NbP (I41md) by DFT-PBEsol → unit-cell parameter a 3.319 Å, lattice constant c 11.28 Å, crystal density 6.618 g cm⁻³, mean nearest-neighbor separation 2.518 Å, distance from phosphorus to the closest atom in its first coordination shell 2.518 Å, longest P–neighbour distance in the first coordination sphere 2.524 Å; vs expt.: a = 3.334, c = 11.378 Å (β, NbAs type), density = 6.5 g/cm³ (tetragonal, 298 K)
sulvanite Cu3VS4 (P-43m) by WC → lowest ω_opt(Γ) (< 0 if imaginary) 88.19 cm-1